Calculated properties

Calculations on the gas-phase dissociative electron attachment e⁻ + TiCl2(OtBu) → TiCl(OtBu)⁻ + Cl with PBE0-D3(BJ)//ωB97X-D3(BJ) (remark: not checked against measurements) yield a thermochemical threshold energy at 0 K of 4.03 eV.